{"formula": "SiB38N37", "sg": "P3", "xc": "DFT (r2SCAN)", "theoretical density [g cm⁻³]": 1.93, "energy above the lowest-energy combination of other phases [meV/atom]": 75, "cohesive energy E_c [eV/atom]": 6.76}
{"formula": "ordered W0.5Mo0.5SeS", "sg": "No. 187", "xc": "r2SCAN+rVV10", "theoretical density [g cm⁻³]": 7.19, "energy above the lowest-energy combination of other phases [meV/atom]": 13, "cohesive energy E_c [eV/atom]": 5.15}
{"formula": "GaLuBaO2Se2", "sg": "No. 14", "xc": "r2SCAN+rVV10", "theoretical density [g cm⁻³]": 6.12, "cohesive energy E_c [eV/atom]": 5.28}
{"formula": "SrBaC3", "sg": "No. 11", "xc": "r2SCAN+rVV10", "theoretical density [g cm⁻³]": 4.65, "energy above the lowest-energy combination of other phases [meV/atom]": 32, "cohesive energy E_c [eV/atom]": 5.60}